Calculated properties

r2SCAN+rVV10 predicts that palladium cluster (n = 2) on a bare NiAl(110) substrate (putative global minimum, unreacted with the surface) (remark: this method missed its lab check) has an average adatom–adatom binding energy per atom of the cluster, isolated-adatom reference (positive = attractive) of 0.05 eV, a detachment energy of one atom to an isolated adatom of 0.10 eV and a cohesive energy per atom of the adsorbed cluster, including its bonding to the surface, vs. free atoms (positive = bound) of 4.26 eV.
r2SCAN+rVV10 predicts that a 6-atom Zn cluster on θ-TaN(0001), with a full layer of NH in the places of the next N (lowest form found, unreacted with the surface) (remark: this method missed its lab check; the program warned about an electronic state; the slab's magnetism may be an artefact; an idealized termination) has an average adatom–adatom binding energy per atom of the cluster, isolated-adatom reference (positive = attractive) of 0.60 eV, an E_form per atom (vs. bulk metal) of 0.88 eV and a cohesive energy per atom of the adsorbed cluster, including its bonding to the surface, vs. free atoms (positive = bound) of 0.80 eV.
r2SCAN+rVV10 predicts that Bi_3 cluster on the bare WC(0001) surface with W as the outermost layer (putative global minimum, unreacted with the surface) (remark: this method missed its lab check) has an average adatom–adatom binding energy per atom of the cluster, isolated-adatom reference (positive = attractive) of 0.06 eV, a detachment energy of one atom to an isolated adatom of 0.28 eV and a cohesive energy per atom of the adsorbed cluster, including its bonding to the surface, vs. free atoms (positive = bound) of 4.25 eV.
RPBE predicts that a 5-atom Bi cluster on Al(111) (lowest form found, unreacted with the surface) (remark: the same calculation in r2SCAN+rVV10 missed its lab check) has an average adatom–adatom binding energy per atom of the cluster, isolated-adatom reference (positive = attractive) of -0.15 eV, a detachment energy of one atom to an isolated adatom of -0.10 eV, a cohesive energy per atom of the adsorbed cluster, including its bonding to the surface, vs. free atoms (positive = bound) of 2.37 eV and an E_frag (3 + 2 atoms, fragments adsorbed) of -0.12 eV.
rev-vdW-DF2 predicts that a 3-atom Zn nanocluster on the CH3-capped Si(111) surface, one CH3 per top Si atom (putative global minimum, unreacted with the surface) (remark: the same calculation in r2SCAN+rVV10 missed its lab check; may include a change of the surface itself) has an average adatom–adatom binding energy per atom of the cluster, isolated-adatom reference (positive = attractive) of 0.07 eV, a detachment energy of one atom to an isolated adatom of 0.17 eV, an E_form per atom (vs. bulk metal) of 0.94 eV and a cohesive energy per atom of the adsorbed cluster, including its bonding to the surface, vs. free atoms (positive = bound) of 0.16 eV.
r2SCAN+rVV10 predicts that rhenium cluster (n = 2) on a bare GaAs(110) substrate (putative global minimum, unreacted with the surface) (remark: this method missed its lab check; may include a change of the surface itself; an atom lies within the surface; rests on an intact structure that is metastable against reacting with the surface; the flat form isn't level) has an average adatom–adatom binding energy per atom of the cluster, isolated-adatom reference (positive = attractive) of 0.67 eV, a detachment energy of one atom to an isolated adatom of 1.34 eV, an E_form per atom (vs. bulk metal) of 3.46 eV and a cohesive energy per atom of the adsorbed cluster, including its bonding to the surface, vs. free atoms (positive = bound) of 4.50 eV.
DFT-PBEsol gives a 5-atom Ag cluster on the β-Si3N4(10-10) surface terminated by 4.5 NH2 and 4.5 NH per nm² (putative global minimum, unreacted with the surface) (remark: the same calculation in r2SCAN+rVV10 missed its lab check) an average adatom–adatom binding energy per atom of the cluster, isolated-adatom reference (positive = attractive) of 1.29 eV, a detachment energy of one atom to an isolated adatom of 0.99 eV, an E_form per atom (vs. bulk metal) of 1.25 eV, a cohesive energy per atom of the adsorbed cluster, including its bonding to the surface, vs. free atoms (positive = bound) of 1.84 eV and an E_frag (3 + 2 atoms, fragments adsorbed) of 0.53 eV.
rev-vdW-DF2 predicts that a 6-atom Re cluster on bare wurtzite ZnO(10-10) (lowest form found, unreacted with the surface) (remark: the same calculation in r2SCAN+rVV10 missed its lab check; a larger cell may hold a lower, longer shape; rests on an intact structure that is metastable against reacting with the surface) has an average adatom–adatom binding energy per atom of the cluster, isolated-adatom reference (positive = attractive) of 3.61 eV, a detachment energy of one atom to an isolated adatom of 4.35 eV, an E_form per atom (vs. bulk metal) of 2.59 eV, a cohesive energy per atom of the adsorbed cluster, including its bonding to the surface, vs. free atoms (positive = bound) of 5.50 eV, an E_frag (4 + 2 atoms, fragments adsorbed) of 4.07 eV and an E_frag (3 + 3 atoms, fragments adsorbed) of 5.55 eV.
DFT-PBEsol predicts that 6-atom Nb nucleus on a Ti(0001) substrate (putative global minimum, unreacted with the surface) (remark: the same calculation in r2SCAN+rVV10 missed its lab check; the program warned about an electronic state; the slab's magnetism may be an artefact) has an average adatom–adatom binding energy per atom of the cluster, isolated-adatom reference (positive = attractive) of 0.95 eV, a detachment energy of one atom to an isolated adatom of 1.14 eV, an E_form per atom (vs. bulk metal) of 0.64 eV, a cohesive energy per atom of the adsorbed cluster, including its bonding to the surface, vs. free atoms (positive = bound) of 7.06 eV, an E_frag (4 + 2 atoms, fragments adsorbed) of 1.15 eV and an E_frag (3 + 3 atoms, fragments adsorbed) of 0.79 eV.
DFT-PBEsol gives a 6-atom Al cluster on bare GaN(10-10) (lowest form found, unreacted with the surface) (remark: the same calculation in r2SCAN+rVV10 missed its lab check; the intact adatom is only metastable; a larger cell may hold a lower, longer shape; the flat form isn't level) an average adatom–adatom binding energy per atom of the cluster, isolated-adatom reference (positive = attractive) of 0.78 eV and a detachment energy of one atom to an isolated adatom of 0.95 eV.
DFT-PBEsol gives a 2-atom Re cluster on hydroxylated monoclinic HfO2(-111), with 2.3 terminal OH and 2.3 bridging OH per nm² (lowest form found, including any reaction with the surface) (remark: the same calculation in r2SCAN+rVV10 missed its lab check; may include a change of the surface itself; it reacts with the surface, and a lower structure may well be missing) an average adatom–adatom binding energy per atom of the cluster, isolated-adatom reference (positive = attractive) of 1.79 eV.
RPBE predicts that Ag_3/CoSi2(111) (bare, Si-Co-Si-terminated) (putative global minimum, unreacted with the surface) (remark: the same calculation in r2SCAN+rVV10 missed its lab check) has an average adatom–adatom binding energy per atom of the cluster, isolated-adatom reference (positive = attractive) of -0.29 eV, a detachment energy of one atom to an isolated adatom of -0.37 eV, an E_form per atom (vs. bulk metal) of -0.07 eV and a cohesive energy per atom of the adsorbed cluster, including its bonding to the surface, vs. free atoms (positive = bound) of 2.09 eV.